Compound, Symmetry, Case, Theory, Remark, Result
amorphous In-Ga-Zn oxide (In:Ga:Zn = 1:1:2), -, "O atom (bonded to 3 In; 3.31 Å from the defect) at an O vacancy with one H 2.4 Å away (charge -1; as H on metal; the missing O was bonded to 1 In, 1 Ga and 2 Zn; the metals nearest to the vacant site are Zn at 1.5 Å, Zn at 1.6 Å, In at 2.0 Å, Ga at 3.0 Å and Ga at 3.6 Å)", DFT (r2SCAN), "not checked against measurements; a learned potential made the glass; it may ionize in a larger cell; metals trap two of the electrons, and in HSE06 such forms are almost never as stable as charge +1; includes a lasting rearrangement of the glass; without the cell's charged background, about 0.2 eV higher per unit of positive charge; with the core hole its sign may differ", initial-state O 1s binding-energy shift (relative to its element's mean in the defect-free film) -0.22 eV; initial-state O 1s binding-energy shift (relative to the same atom without the defect) 0.05 eV
non-crystalline In–Ga–Zn oxide with [In]:[Ga]:[Zn] = 3:1:1, -, "O atom (bonded to 4 In at 2.10 to 2.26 Å), pristine, quenched model 6", LAK on r²SCAN geometries, such values missed their lab check; a learned potential made the glass, quadrupole coupling C_Q of ¹⁷O 1.82 MHz
1T-hafnium(IV) sulfide, -, "Bi_Hf, chemical potentials referenced to the elemental phases", r²SCAN+rVV10 with HSE06 band edges, not checked against measurements, formation energy with Fermi level in mid gap 4.88 eV; most stable charge with Fermi level in mid gap -1 e
β-ZrF4(100) bearing one additional ZrF4 unit, -, "reaction Zr(CF3COO)3* + F* → ZrF(CF3COO)3(g) at the added Zr atom (originally bonded to 6 F), surface area of 1.54 nm² per cell", HSE06-D3(BJ)//r²SCAN+rVV10, not checked against measurements, desorption energy of the etch product 3.15 eV
rutile tin(IV) oxide, P42/mnm, "V_O-Ga_Sn pair, +2 charge state, S = 1/2, symmetry close to Cs", hybrid DFT (HSE06), -, net spin on all the Ga atoms -0.01 electrons; net spin on all the O atoms 1.02 electrons; net spin on all the Sn atoms -0.01 electrons
MgO, Fm-3m, "Ag on Mg's site, charge 0, spin 1/2, about D4h symmetry, nucleus: O with 5 Mg at 1.99 to 2.12 Å and 1 Ag at 2.26 Å, 2.26 Å from the atom with the most spin, mean of 4 alike", hybrid DFT (HSE06), -, net p spin on the atom (in its PAW sphere) 0.037 electrons
amorphous In-Zn-O with In:Zn = 1:3, -, "O atom (bonded to 4 Zn; 3.00 Å from the defect) at interstitial H (charge -1; as H on metal; nearest metals Zn at 1.6 Å, Zn at 2.4 Å, Zn at 2.4 Å, Zn at 2.7 Å and Zn at 3.2 Å)", LAK on r²SCAN geometries, such values missed their lab check; a learned potential made the glass; usually not the lowest form at this charge; includes a lasting rearrangement of the glass, quadrupole coupling C_Q of ¹⁷O -1.27 MHz
alpha-quartz silicon(IV) oxide, -, "S_O-F_O pair, spin-1/2 center with charge 0 and roughly C1 symmetry", DD-PBE0 on HSE06 geometries, this charge is never the stable one, net spin on all the F atoms 0.00 electrons; net spin on all the O atoms 0.26 electrons; net spin on all the S atoms 0.13 electrons; net spin on all the Si atoms 0.61 electrons
monoclinic hafnium(IV) oxide, P21/c, "Ta_Hf-La_Hf pair, charge -1, spin 1/2, about C1 symmetry, nucleus: O with 1 Ta at 2.04 Å and 2 Hf at 2.08 to 2.13 Å, 2.04 Å from the atom with the most spin", r²SCAN on HSE06 geometries, -, net spin on the atom (in its Voronoi cell) 0.034 electrons
reaction RhCp(CO)2* → Rh(CO)2* + (Cp)* on Rh(211) precovered with 7.3 CO per nm², -, in-plane cell area 1.78 nm², harmonic transition-state theory on rev-vdW-DF2, "this method missed its lab check on clean surfaces' barriers; the barrier may be too high, as the path starts above the reactants' lowest state; may be too fast, as any rise to the separated fragments isn't counted", "log10 of the forward rate constant in s⁻¹ (200 °C) 3.4; log10 of the forward rate constant in s⁻¹ (300 °C) 4.9; log10 of the forward rate constant in s⁻¹ (400 °C) 6.0; log10 of the reaction probability per collision from the gas (300 °C, if the layer doesn't block it) 0.0"
crystalline silicon (Fd-3m) doped to 1.5×10²¹ cm⁻³ with substitutional manganese (3.12 atomic percent), -, "neutral dopants in a periodic supercell, undoped r2SCAN lattice parameters, without SOC", TASK on r²SCAN geometries, not checked against measurements; its carriers are neither clearly free nor bound; the valence band edge is ill-defined, shift on doping of the lowest level into which the valence band edge splits (majority spin) -0.612 eV; spectral weight of the lowest level into which the valence band edge splits (majority spin) 41 %; shift on doping of the second-lowest level into which the valence band edge splits (majority spin) 0.892 eV; spectral weight of the second-lowest level into which the valence band edge splits (majority spin) 53 %
gaseous SbS2, -, name: antimony disulfide, binary-encounter-Bethe (BEB) theory on Hartree-Fock orbitals with an ωB97M-V threshold, not checked against measurements; its ionization threshold is unsure, "electron-impact ionization rate coefficient (Maxwellian electrons, kT = 2 eV) 6.6e-16 m³/s"